| Compound | System | Functional | Remark | Result |
|---|---|---|---|---|
| V(001)/P4mm-BaTiO3(001)/V(001) junction in short circuit | 16 cation planes thick, ending in TiO2 below and BaO above, bcc V strained to fit the film, abrupt single-domain model, polarized away from the top interface | PBEsol on r2SCAN+rVV10 geometries | the same calculation in HSE06 missed its lab check; the electrode is strained by up to 5.9%; carriers spilled into the film in r2SCAN+rVV10, so barriers and fields reflect a pinned band edge, not the interface | electron barrier (interface that the polarization points away from) -0.41 eV; electron barrier (interface that the polarization points toward) -0.06 eV; hole barrier (interface that the polarization points away from) 2.24 eV; hole barrier (interface that the polarization points toward) 1.89 eV |
| polar o-phase (Pca21) ZrO2(001) with CoAl(110) top and bottom contacts shorted together | 8 cation layers thick, CsCl-type CoAl strained to match the film, abrupt interfaces, single domain, polarization referenced to cubic fluorite | spin-polarized r2SCAN+rVV10 on geometries relaxed without spin | the same calculation in HSE06 missed its lab check; the electrode is strained by up to 6.5%; sensitive to spin | electron barrier (interface that the polarization points away from) 1.25 eV; electron barrier (interface that the polarization points toward) 2.13 eV; hole barrier (interface that the polarization points away from) 3.17 eV; hole barrier (interface that the polarization points toward) 2.29 eV |
| ferroelectric Pca2_1 Hf0.5Zr0.5O2(111) film sandwiched between N-terminated WN(0001) electrodes under short-circuit conditions | 6 cation layers thick, ordered alloy, NiAs-type WN strained to match the film, abrupt interfaces, single domain, polarization relative to cubic fluorite | RPBE on r2SCAN+rVV10 geometries | the same calculation in HSE06 missed its lab check; an electrode reconstructed | electron barrier (interface that the polarization points away from) 1.55 eV; electron barrier (interface that the polarization points toward) 2.12 eV; hole barrier (interface that the polarization points away from) 2.58 eV; hole barrier (interface that the polarization points toward) 2.02 eV |
| a shorted capacitor of tetragonal (P4mm) PbTiO3 (001) between Al(001) electrodes | 17 cation planes thick, ending in PbO, fcc Al strained to fit the film, abrupt single-domain model | RPBE on r2SCAN+rVV10 geometries | the same calculation in HSE06 missed its lab check; sensitive to the k-mesh; a band edge is near the Fermi level in r2SCAN+rVV10, so carriers may spill into the film | electron barrier (interface that the polarization points away from) 0.46 eV; electron barrier (interface that the polarization points toward) 0.05 eV; hole barrier (interface that the polarization points away from) 1.32 eV; hole barrier (interface that the polarization points toward) 1.73 eV |
| polar o-phase (Pca21) Hf0.5Zr0.5O2(001) with RuAl(110) top and bottom contacts shorted together | 6 cation layers thick, ordered alloy, CsCl-type RuAl strained to match the film, abrupt interfaces, single domain, polarization relative to cubic fluorite | TASK on r2SCAN+rVV10 geometries | the same calculation in HSE06 missed its lab check; the film is so thin that its interfaces distort its middle | electron barrier (interface that the polarization points away from) 1.96 eV; electron barrier (interface that the polarization points toward) 1.87 eV; hole barrier (interface that the polarization points away from) 3.38 eV; hole barrier (interface that the polarization points toward) 3.47 eV |
| a shorted capacitor of polar (Pca21) Hf0.5Zr0.5O2 (111) between Ru(0001) electrodes | 6 cation planes thick, ordered alloy, hcp Ru strained to fit the film, abrupt single-domain model, polarization counted from cubic fluorite, with Si in place of all the outermost cations at its top interface, polarized toward the top interface | LDA on r2SCAN+rVV10 geometries | the same calculation in HSE06 missed its lab check; the film became distorted at an interface | electron barrier (interface that the polarization points away from) 1.54 eV; electron barrier (interface that the polarization points toward) 1.94 eV; hole barrier (interface that the polarization points away from) 2.32 eV; hole barrier (interface that the polarization points toward) 1.92 eV |
| polar o-phase (Pca21) ZrO2(001) with RuAl(110) top and bottom contacts shorted together | 8 cation layers thick, CsCl-type RuAl strained to match the film, abrupt interfaces, single domain, polarization referenced to cubic fluorite | PBEsol with a finer k-mesh on r2SCAN+rVV10 geometries | the same calculation in HSE06 missed its lab check | electron barrier (interface that the polarization points away from) 1.34 eV; electron barrier (interface that the polarization points toward) 1.52 eV; hole barrier (interface that the polarization points away from) 2.50 eV; hole barrier (interface that the polarization points toward) 2.33 eV |
| shorted capacitor of monoclinic (P21/c) Hf0.5Zr0.5O2 (001) between Ti-ended TiN(111) electrodes | 8 cation planes thick, ordered alloy, clamped to the polar phase's lattice, twofold axis a along the polar phase's long axis, rock-salt TiN strained to fit the film, abrupt single-domain model | r2SCAN+rVV10 | the same calculation in HSE06 missed its lab check | electron barrier (mean of both interfaces) 0.52 eV; hole barrier (mean of both interfaces) 3.85 eV |
| a shorted capacitor of wurtzite Al0.75Sc0.25N (0001) between Ta-ended TaC(111) electrodes | 8 cation planes thick, ordered alloy with zigzag chains of the rarer cation, rock-salt TaC strained to fit the film, abrupt single-domain model | HSE06 band edges on the r2SCAN+rVV10 line-up | this method missed its lab check | electron barrier (interface that the polarization points away from) 1.99 eV; electron barrier (interface that the polarization points toward) 1.07 eV; hole barrier (interface that the polarization points away from) 2.92 eV; hole barrier (interface that the polarization points toward) 3.84 eV |
| Pt(001)/P4mm-PbTiO3(001)/Pt(001) junction in short circuit | 17 cation planes thick, ending in PbO, fcc Pt strained to fit the film, abrupt single-domain model, with Ca in place of all the outermost cations at its top interface, polarized toward the top interface | RPBE on r2SCAN+rVV10 geometries | the same calculation in HSE06 missed its lab check; carriers spilled into the film in r2SCAN+rVV10, so barriers and fields reflect a pinned band edge, not the interface | electron barrier (interface that the polarization points away from) 0.91 eV; electron barrier (interface that the polarization points toward) -0.35 eV; hole barrier (interface that the polarization points away from) 0.78 eV; hole barrier (interface that the polarization points toward) 2.04 eV |
| RuO2/AlN/RuO2 stack in short circuit ((0001)-oriented wurtzite film, O-terminated (101) electrodes) | single-domain slab with 8 cation planes, rutile-structured RuO2 strained to match it | HSE06 band edges on the r2SCAN+rVV10 line-up | this method missed its lab check; an electrode reconstructed; an interface reacted | electron barrier (interface that the polarization points away from) 4.23 eV; electron barrier (interface that the polarization points toward) 2.83 eV; hole barrier (interface that the polarization points away from) 1.41 eV; hole barrier (interface that the polarization points toward) 2.80 eV |
| a shorted capacitor of tetragonal (P4mm) BaTiO3 (001) between VN(001) electrodes | 17 cation planes thick, ending in TiO2, rock-salt VN strained to fit the film, abrupt single-domain model | PBEsol with a finer k-mesh on r2SCAN+rVV10 geometries | the same calculation in HSE06 missed its lab check; carriers spilled into the film in r2SCAN+rVV10, so barriers and fields reflect a pinned band edge, not the interface | electron barrier (interface that the polarization points away from) -0.06 eV; electron barrier (interface that the polarization points toward) -0.17 eV; hole barrier (interface that the polarization points away from) 1.88 eV; hole barrier (interface that the polarization points toward) 1.99 eV |
| a shorted capacitor of polar (Pca21) Hf0.5Zr0.5O2 (001) between W(110) electrodes | 8 cation planes thick, ordered alloy, bcc W strained to fit the film, abrupt single-domain model, polarization counted from cubic fluorite, with 1/2 H added for each outermost cation at its top interface, polarized toward the top interface | r2SCAN+rVV10 | the same calculation in HSE06 missed its lab check | electron barrier (interface that the polarization points away from) 1.60 eV; electron barrier (interface that the polarization points toward) 1.76 eV; hole barrier (interface that the polarization points away from) 3.02 eV; hole barrier (interface that the polarization points toward) 2.86 eV |
| shorted capacitor of monoclinic (P21/c) ZrO2 (001) between Si-ended CoSi2(001) electrodes | 8 cation planes thick, clamped to the polar phase's lattice, twofold axis a along the polar phase's long axis, fluorite-type CoSi2 strained to fit the film, abrupt single-domain model | LDA on r2SCAN+rVV10 geometries | the same calculation in HSE06 missed its lab check | electron barrier (mean of both interfaces) 0.43 eV; hole barrier (mean of both interfaces) 3.22 eV |
| (0001)-oriented wurtzite-type AlN between Ti-terminated TiB2(0001) electrodes at zero bias | ferroelectric: 8 cation layers, single domain, electrodes: AlB2-type TiB2 strained to the ferroelectric, interfaces: abrupt | HSE06 band edges on the r2SCAN+rVV10 line-up | this method missed its lab check | electron barrier (interface that the polarization points away from) 0.80 eV; electron barrier (interface that the polarization points toward) 2.75 eV; hole barrier (interface that the polarization points away from) 4.92 eV; hole barrier (interface that the polarization points toward) 2.97 eV |
| ferroelectric Pca2_1 HfO2(001) film sandwiched between O-terminated IrO2(100) electrodes under short-circuit conditions | 8 cation planes thick, rutile IrO2 strained to fit the film, abrupt single-domain model, polarization counted from cubic fluorite | TASK on r2SCAN+rVV10 geometries | the same calculation in HSE06 missed its lab check; the electrode is strained by up to 5.1%; the film became distorted at an interface | electron barrier (interface that the polarization points away from) 4.71 eV; electron barrier (interface that the polarization points toward) 2.63 eV; hole barrier (interface that the polarization points away from) 1.09 eV; hole barrier (interface that the polarization points toward) 3.18 eV |
| short-circuited capacitor of tetragonal P4mm PbTiO3(001) with Ir-terminated IrAl(001) electrodes | 16 cation planes thick, ending in TiO2 below and PbO above, CsCl-type IrAl strained to fit the film, abrupt single-domain model, polarized toward the top interface | PBEsol on r2SCAN+rVV10 geometries | the same calculation in HSE06 missed its lab check; the electrode is strained by up to 8.3% | electron barrier (interface that the polarization points away from) 0.62 eV; electron barrier (interface that the polarization points toward) 0.59 eV; hole barrier (interface that the polarization points away from) 1.08 eV; hole barrier (interface that the polarization points toward) 1.11 eV |
| ferroelectric Pca2_1 Hf0.5Zr0.5O2(001) film sandwiched between C-terminated TaC(111) electrodes under short-circuit conditions | 8 cation planes thick, ordered alloy, rock-salt TaC strained to fit the film, single domain, polarization counted from cubic fluorite | LDA on r2SCAN+rVV10 geometries | the same calculation in HSE06 missed its lab check; an electrode reconstructed; an interface reacted | electron barrier (interface that the polarization points away from) 1.86 eV; electron barrier (interface that the polarization points toward) 2.04 eV; hole barrier (interface that the polarization points away from) 2.19 eV; hole barrier (interface that the polarization points toward) 2.00 eV |
| ferroelectric Pca2_1 ZrO2(001) film sandwiched between N-terminated MoN(0001) electrodes under short-circuit conditions | 8 cation layers thick, NiAs-type MoN strained to match the film, abrupt interfaces, single domain, polarization referenced to cubic fluorite | r2SCAN+rVV10 | the same calculation in HSE06 missed its lab check; the electrode is strained by up to 7.6%; an electrode reconstructed | electron barrier (interface that the polarization points away from) 1.68 eV; electron barrier (interface that the polarization points toward) 3.18 eV; hole barrier (interface that the polarization points away from) 2.75 eV; hole barrier (interface that the polarization points toward) 1.25 eV |
| a shorted capacitor of tetragonal (P4mm) PbTiO3 (001) between RuO2-ended SrRuO3(001) electrodes | 17 cation planes thick, ending in PbO, at -1% biaxial strain, cubic perovskite SrRuO3 strained to fit the film, abrupt single-domain model | LDA on r2SCAN+rVV10 geometries | the same calculation in HSE06 missed its lab check; sensitive to spin; carriers spilled into the film in r2SCAN+rVV10, so barriers and fields reflect a pinned band edge, not the interface | electron barrier (interface that the polarization points away from) 1.05 eV; electron barrier (interface that the polarization points toward) -0.24 eV; hole barrier (interface that the polarization points away from) 0.55 eV; hole barrier (interface that the polarization points toward) 1.83 eV |
| wurtzite-phase Al0.67Sc0.33N(0001) capacitor with RuO2-terminated SrRuO3(001) top and bottom electrodes shorted together | 8 cation planes thick, ordered alloy with zigzag chains of the rarer cation, cubic perovskite SrRuO3 strained to fit the film, single domain | PBEsol on r2SCAN+rVV10 geometries | the same calculation in HSE06 missed its lab check; the electrode is strained by up to 6.2%; an electrode reconstructed; an interface reacted; a band edge is near the Fermi level in r2SCAN+rVV10, so carriers may spill into the film | electron barrier (interface that the polarization points away from) 2.29 eV; electron barrier (interface that the polarization points toward) 1.06 eV; hole barrier (interface that the polarization points away from) 0.06 eV; hole barrier (interface that the polarization points toward) 1.29 eV |
| MoSi2(001)/Pca2_1-HfO2(001)/MoSi2(001) junction in short circuit with Si termination of both electrodes | 8 cation planes thick, tetragonal MoSi2 strained to fit the film, abrupt single-domain model, polarization counted from cubic fluorite | RPBE on r2SCAN+rVV10 geometries | the same calculation in HSE06 missed its lab check | electron barrier (interface that the polarization points away from) 1.78 eV; electron barrier (interface that the polarization points toward) 2.43 eV; hole barrier (interface that the polarization points away from) 2.85 eV; hole barrier (interface that the polarization points toward) 2.20 eV |
| P4mm BaTiO3(001) slab between two RuO2-terminated SrRuO3(001) electrodes held at the same potential | 9 cation planes thick, ending in BaO, cubic perovskite SrRuO3 strained to fit the film, abrupt single-domain model, polarity named as it started | PBEsol with a finer k-mesh on r2SCAN+rVV10 geometries | the same calculation in HSE06 missed its lab check; the film is so thin that its interfaces distort its middle; the film lost most of its polarization as it relaxed | electron barrier (interface that the polarization points away from) 0.47 eV; electron barrier (interface that the polarization points toward) 0.41 eV; hole barrier (interface that the polarization points away from) 1.31 eV; hole barrier (interface that the polarization points toward) 1.37 eV |
| TiN/Al0.67Sc0.33N/TiN stack in short circuit ((0001)-oriented wurtzite film, Ti-terminated (111) electrodes) | 8 cation planes thick, ordered alloy with zigzag chains of the rarer cation, rock-salt TiN strained to fit the film, abrupt single-domain model, with 2/3 N added for each outermost cation at its top interface, polarized away from the top interface | r2SCAN+rVV10 | the same calculation in HSE06 missed its lab check; the electrode is strained by up to 5.6%; an electrode reconstructed | electron barrier (interface that the polarization points away from) 1.86 eV; electron barrier (interface that the polarization points toward) 1.71 eV; hole barrier (interface that the polarization points away from) 1.49 eV; hole barrier (interface that the polarization points toward) 1.64 eV |
| orthorhombic (Pca2_1) ZrO2(001) ferroelectric capacitor with Zr(0001) electrodes at zero bias | film thickness: 8 cation planes, electrodes: hcp Zr strained to the film, interfaces: abrupt, single domain, P reference: cubic fluorite | TASK on r2SCAN+rVV10 geometries | the same calculation in HSE06 missed its lab check; the electrode is strained by up to 6.2%; an electrode reconstructed | electron barrier (interface that the polarization points away from) 0.78 eV; electron barrier (interface that the polarization points toward) 0.92 eV; hole barrier (interface that the polarization points away from) 4.30 eV; hole barrier (interface that the polarization points toward) 4.16 eV |
| (0001)-oriented wurtzite AlN between shorted (110)-oriented palladium electrodes | thickness = 8 cation planes, misfit strain applied to the fcc Pd electrodes, abrupt interfaces and a single domain assumed | PBEsol on r2SCAN+rVV10 geometries | the same calculation in HSE06 missed its lab check | electron barrier (interface that the polarization points away from) 3.28 eV; electron barrier (interface that the polarization points toward) 2.46 eV; hole barrier (interface that the polarization points away from) 0.92 eV; hole barrier (interface that the polarization points toward) 1.73 eV |
| (0001)-oriented wurtzite Al0.67Sc0.33N between shorted (110)-oriented tantalum electrodes | 8 cation planes thick, ordered alloy with zigzag chains of the rarer cation, bcc Ta strained to fit the film, single domain | r2SCAN+rVV10 | the same calculation in HSE06 missed its lab check; the electrode is strained by up to 5.2%; an interface reacted | electron barrier (interface that the polarization points away from) 0.87 eV; electron barrier (interface that the polarization points toward) 0.97 eV; hole barrier (interface that the polarization points away from) 2.44 eV; hole barrier (interface that the polarization points toward) 2.34 eV |
| a shorted capacitor of wurtzite AlN (0001) between Rh(001) electrodes | 8 cation planes thick, fcc Rh strained to fit the film, abrupt single-domain model | PBEsol with a finer k-mesh on r2SCAN+rVV10 geometries | the same calculation in HSE06 missed its lab check | electron barrier (interface that the polarization points away from) 2.76 eV; electron barrier (interface that the polarization points toward) 2.73 eV; hole barrier (interface that the polarization points away from) 1.46 eV; hole barrier (interface that the polarization points toward) 1.50 eV |
| a shorted capacitor of tetragonal (P4mm) KNbO3 (001) between Pd(001) electrodes | 17 cation planes thick, ending in KO, fcc Pd strained to fit the film, abrupt single-domain model | TASK on r2SCAN+rVV10 geometries | the same calculation in HSE06 missed its lab check | electron barrier (interface that the polarization points away from) 1.85 eV; electron barrier (interface that the polarization points toward) 0.99 eV; hole barrier (interface that the polarization points away from) 0.59 eV; hole barrier (interface that the polarization points toward) 1.45 eV |
| a shorted capacitor of tetragonal (P4mm) PbTiO3 (001) between Rh(001) electrodes | 17 cation planes thick, ending in TiO2, fcc Rh strained to fit the film, abrupt single-domain model | TASK on r2SCAN+rVV10 geometries | the same calculation in HSE06 missed its lab check; carriers spilled into the film in r2SCAN+rVV10, so barriers and fields reflect a pinned band edge, not the interface | electron barrier (interface that the polarization points away from) 0.83 eV; electron barrier (interface that the polarization points toward) -0.38 eV; hole barrier (interface that the polarization points away from) 1.66 eV; hole barrier (interface that the polarization points toward) 2.88 eV |
| (0001)-oriented wurtzite Al0.75Sc0.25N between shorted (111)-oriented chromium electrodes | 8 cation layers thick, ordered alloy with zigzag minority-cation chains, bcc Cr strained to match the film, abrupt interfaces, single domain | spin-polarized r2SCAN+rVV10 on geometries relaxed without spin | the same calculation in HSE06 missed its lab check; the electrode is strained by up to 7.1%; an electrode reconstructed; sensitive to spin | electron barrier (interface that the polarization points away from) 1.77 eV; electron barrier (interface that the polarization points toward) 1.75 eV; hole barrier (interface that the polarization points away from) 2.26 eV; hole barrier (interface that the polarization points toward) 2.29 eV |
| (0001)-oriented wurtzite Al0.67Sc0.33N between shorted (111)-oriented aluminum electrodes | 8 cation planes thick, ordered alloy with zigzag chains of the rarer cation, fcc Al strained to fit the film, abrupt single-domain model, with 1/3 N added for each outermost cation at its top interface, polarized away from the top interface | PBEsol on r2SCAN+rVV10 geometries | the same calculation in HSE06 missed its lab check; an electrode reconstructed | electron barrier (interface that the polarization points away from) 0.61 eV; electron barrier (interface that the polarization points toward) 0.87 eV; hole barrier (interface that the polarization points away from) 2.26 eV; hole barrier (interface that the polarization points toward) 2.01 eV |